First-principles data

Crystal & Symmetry & Case & Theory & Remark & Result \\
\hline
RaCaPd$_2$O$_6$ & No. 156 & - & HSE06 & without LO-TO splitting & ω$_{max}$(Γ) 659 1/cm \\
Hf$_3$TiRh$_4$P$_4$ & No. 215 & - & EV93 & - & average electron effective mass 0.55 m₀ \\
MnNiPdSe6 & P312 & - & rVV10 & not the ground state & B$_0$ 54 GPa \\
KAgSbCl$_6$ & No. 5 & in the KAgBiCl$_6$ lattice & PET-MAD-S 1.6 (machine-learned potential) & without LO-TO splitting & ω$_{max}$(Γ) 250 1/cm \\
YLuH$_4$ & No. 123 & SL with (m, n) = (1, 1) & rMS-RPBEl & - & electronic DOS in a window of about ±0.4 eV centered on the Fermi energy 0.205 states/eV per atom \\
BaCdIn$_3$ & No. 119 & -1% strain applied along the [100] axis & HSE06 & - & volume per atom 29 Å^3/atom \\
Zr$_3$NiO & No. 63 & - & MACE-MPA-0 (machine-learned potential) & - & lowest optical-branch frequency at the BZ center (negative for an imaginary mode) 64.26 1/cm \\
Rb$_4$AuBr$_3$ & No. 65 & - & GAM & - & static k value 5 \\
Sn$_5$Ge$_4$Pb$_3$ & No. 8 & - & PET-OMat-S (machine-learned potential) & - & formation energy 0.1 eV atom⁻¹ \\
LaYInCd & No. 216 & - & PBEsol & without LO-TO splitting & ω$_{max}$(Γ) 130 1/cm \\
Ti$_2$Zn$_2$Sn & No. 65 & in the Sc$_2$Zn$_2$Sn lattice & PBEsol+DMFT & - & maximum PM-phase persistent d-shell moment 0.390 μ_B; max. d-shell μ$_{inst}$ 1.783 μ_B; quasiparticle mass enhancement 1.383 \\
Al3PAs2 & P63mc & -3% uniaxial strain along [1-100], other dimensions held & vdW-DF-cx & - & computed E$_g$ (direct) 2.041 eV \\